Pt2Te3 (R-3m), wavelength: 633, thickness: 10 | r²SCAN, from the optical spectrum | intraband plasma frequency: 3.69 eV